We ran r2SCAN on C6 Sc1 Zr5 (C2/m) and found that its states at the Fermi level per eV per atom of its element (Sc 3d) is 0.15, its states at the Fermi level per eV per atom of its element (Zr 4d) is 0.13 and its states at the Fermi level per eV per atom of its element (C 2p) is 0.33.
When Hf6 In2 Pt1 (P-62m) is calculated with r2SCAN, the states at the Fermi level per eV per atom of its element (Hf 5d) is 0.89, the states at the Fermi level per eV per atom of its element (Pt 5d) is 0.17, the states at the Fermi level per eV per atom of its element (In 5s) is 0.015 and the states at the Fermi level per eV per atom of its element (In 5p) is 0.19.
We ran r2SCAN on MoNi14Pt (Amm2) and found that its states at the Fermi level per eV per atom of its element (Mo 4d) is 0.99, its states at the Fermi level per eV per atom of its element (Ni 3d) is 1.03 and its states at the Fermi level per eV per atom of its element (Pt 5d) is 0.31.
When Ag7 Ga2 In2 (C2/m) is calculated with r2SCAN, the states at the Fermi level per eV per atom of its element (Ag 4d) is 0.045, the states at the Fermi level per eV per atom of its element (In 5s) is 0.12, the states at the Fermi level per eV per atom of its element (In 5p) is 0.35, the states at the Fermi level per eV per atom of its element (Ga 4s) is 0.099 and the states at the Fermi level per eV per atom of its element (Ga 4p) is 0.38.